Simulation summary

DD-PBE0 on HSE06 geometries run on zinc blende gallium(III) phosphide in F4̄3m, #216, complex of a Ga monovacancy and P-site S, charge 0, spin 1, about C3v symmetry, nucleus: P with 4 Ga at 2.36 to 2.38 Å, 3.93 Å from the atom with the most spin, mean of 6 alike finished: integrated spin magnetization in the atom's Voronoi volume = 0.041 electrons
HSE06 hybrid DFT run on monoclinic HfO2 in P21/c, Sr on Hf's site next to Ta on Hf's site, charge 0, spin 1/2, about C1 symmetry, nucleus: Hf with 7 O at 2.03 to 2.23 Å, 3.09 Å from the atom with the most spin finished: integrated spin magnetization in the atom's Voronoi volume = -0.004 electrons, d-orbital spin population in the atom's PAW sphere = -0.004 electrons
r2SCAN on HSE06 geometries run on 4H-carborundum, complex of Si-site Ga and Si-site B, 4H polytype, charge -1, spin 1/2, on the hexagonal site of Si and the hexagonal site of Si, about C1 symmetry, nucleus: Si with 4 C at 1.89 to 1.90 Å, 1.89 Å from the atom with the most spin finished: integrated spin magnetization in the atom's Voronoi volume = 0.005 electrons
HSE06 hybrid DFT run on ordered Hf₀.₅Zr₀.₅O₂ in Pc, #7, complex of Hf-site W and Hf-site Mg, polar orthorhombic phase, Hf and Zr in alternate (001) planes, charge -1, spin 1/2, about C1 symmetry, nucleus: W with 7 O at 1.92 to 2.27 Å, part of the defect and with the most spin finished: integrated spin magnetization in the atom's Voronoi volume = 0.754 electrons, spin-up minus spin-down s occupation in the atom's PAW sphere = 0.041 electrons, l = 1 component of the spin population in the atom's PAW sphere = 0.003 electrons, d-orbital spin population in the atom's PAW sphere = 0.737 electrons
DD-PBE0 on HSE06 geometries run on beta-Si3N4 in P63/m, Si on N's site next to Si on N's site, charge -1, spin 1/2, on the N site with 3 Si at a mean 1.73 Å and the N site with 3 Si at a mean 1.73 Å, about C1 symmetry, nucleus: Si with 4 N at 1.72 to 1.80 Å, 2.7 Å from the atom with the most spin (remark: this charge is never the stable one) finished: integrated spin magnetization in the atom's Voronoi volume = 0.151 electrons
PBEsol on HSE06 geometries run on wurtzite gallium(III) nitride in P6₃mc, #186, Au interstitial defect, charge +2, spin 1/2, about Cs symmetry, nucleus: Ga with 4 N at 1.90 to 2.01 Å and 1 Ga at 2.73 Å, 5.69 Å from the atom with the most spin finished: integrated spin magnetization in the atom's Voronoi volume = 0.000 electrons
PBEsol on HSE06 geometries run on wurtzite zinc(II) oxide, Zn-site Rh, charge +1, spin 1, about C3v symmetry, nucleus: Rh with 5 O at 2.04 to 2.08 Å, part of the defect and with the most spin finished: integrated spin magnetization in the atom's Voronoi volume = 1.284 electrons
DD-PBE0 on HSE06 geometries run on diamond-cubic germanium in Fd3̄m, #227, complex of a substitutional S impurity and a substitutional Bi impurity, at the measured lattice, charge 0, spin 1/2, about Cs symmetry, nucleus: Ge with 3 Ge at 2.43 to 2.45 Å and 1 Bi at 2.72 Å, 6.18 Å from the atom with the most spin (remark: this charge is never the stable one; sensitive to the k-mesh) finished: integrated spin magnetization in the atom's Voronoi volume = 0.022 electrons
PBEsol on HSE06 geometries run on C-type yttrium(III) oxide, Y-site Sn, charge 0, spin 1/2, on the Y site with 6 O at a mean 2.28 Å, about S6 symmetry, nucleus: Y with 6 O at 2.28 to 2.29 Å, 5.3 Å from the atom with the most spin, mean of 6 alike (remark: this charge is never the stable one) finished: integrated spin magnetization in the atom's Voronoi volume = 0.002 electrons
PBEsol on HSE06 geometries run on diamond cubic Si in Fd-3m, Al on Si's site next to Te on Si's site, charge 0, spin 1/2, about C3v symmetry, nucleus: Si with 3 Si at 2.34 Å and 1 Te at 2.62 Å, with the most spin, mean of 3 alike (remark: the cell is far too small for this state) finished: integrated spin magnetization in the atom's Voronoi volume = 0.067 electrons
r2SCAN on HSE06 geometries run on cubic diamond (carbon), substitutional Pd impurity, charge +1, spin 1/2, about C3v symmetry, nucleus: C with 4 C at 1.52 to 1.54 Å, 3.64 Å from the atom with the most spin, mean of 3 alike finished: integrated spin magnetization in the atom's Voronoi volume = 0.010 electrons
PBEsol on HSE06 geometries run on tetragonal hafnium orthosilicate in I4₁/amd, #141, complex of Hf-site Y and Hf-site Y, charge 0, spin 1, about C2h symmetry, nucleus: Hf with 8 O at 2.10 to 2.30 Å, 4.14 Å from the atom with the most spin, mean of 2 alike finished: integrated spin magnetization in the atom's Voronoi volume = -0.001 electrons
HSE06 hybrid DFT run on zinc blende indium(III) phosphide in F4̄3m, #216, complex of In-site Cd and In-site Cd, charge -1, spin 1/2, about C2v symmetry, nucleus: In with 4 P at 2.54 to 2.57 Å, 4.88 Å from the atom with the most spin, mean of 4 alike (remark: probably depends on the cell's size) finished: integrated spin magnetization in the atom's Voronoi volume = -0.002 electrons, spin-up minus spin-down s occupation in the atom's PAW sphere = -0.001 electrons, l = 1 component of the spin population in the atom's PAW sphere = -0.003 electrons, d-orbital spin population in the atom's PAW sphere = 0.002 electrons
PBEsol on HSE06 geometries run on hexagonal lanthanum(III) oxide, La-site Cr, charge +1, spin 1, about C3v symmetry, nucleus: Cr with 4 O at 1.77 to 1.82 Å, part of the defect and with the most spin finished: integrated spin magnetization in the atom's Voronoi volume = 1.766 electrons
HSE06 hybrid DFT run on monoclinic ZrO2 in P21/c, Ga on Zr's site, charge +1, spin 1, about C1 symmetry, nucleus: Zr with 7 O at 2.06 to 2.27 Å, 3.72 Å from the atom with the most spin (remark: a lower, rearranged state exists) finished: integrated spin magnetization in the atom's Voronoi volume = -0.021 electrons, spin-up minus spin-down s occupation in the atom's PAW sphere = -0.004 electrons, l = 1 component of the spin population in the atom's PAW sphere = -0.001 electrons, d-orbital spin population in the atom's PAW sphere = -0.016 electrons
PBEsol on HSE06 geometries run on zinc blende Si₀.₅Ge₀.₅ in F4̄3m, #216, complex of a H interstitial defect and Ge-site Sn, an ordered alloy, charge 0, spin 1/2, about C3v symmetry, nucleus: Ge with 4 Si at 2.39 to 2.41 Å and 1 H at 2.74 Å, 3.88 Å from the atom with the most spin, mean of 3 alike (remark: this charge is never the stable one; sensitive to the k-mesh) finished: integrated spin magnetization in the atom's Voronoi volume = 0.019 electrons